Simulation summary

At the LAK on r2SCAN geometries level, a Zn atom (bonded to 5 O; 3.85 Å from the defect) at interstitial H (charge -1; as H on metal; nearest metals Zn at 1.6 Å, Zn at 1.7 Å, In at 2.7 Å, In at 3.4 Å and Ga at 3.6 Å) in amorphous multicomponent oxide with In, Ga and Zn cations in a mole ratio of 5:1:6 (remark: such values missed their lab check; a learned potential made the glass; usually not the lowest form at this charge; includes a lasting rearrangement of the glass) shows a ⁶⁷Zn quadrupole coupling constant (C_Q) of 32.7 MHz.